Calculations on a Zn atom (bonded to 4 O; 3.68 Å from the defect) at an O vacancy holding one H (charge -1; as H on metal; the missing O was bonded to 2 In and 2 Ga; nearest metals Ga at 2.1 Å, In at 2.4 Å, Ga at 2.4 Å, In at 2.8 Å and In at 3.2 Å) in amorphous InGaZnO4 quenched at 270 K/ps with r2SCAN meta-GGA (remark: such values missed their lab check; a learned potential made the glass; it may ionize in a larger cell; metals trap two of the electrons, and in HSE06 such forms are almost never as stable as charge +1; includes a lasting rearrangement of the glass) yield a ⁶⁷Zn quadrupolar coupling constant C_Q of 16.3 MHz and a η (EFG) of 0.42.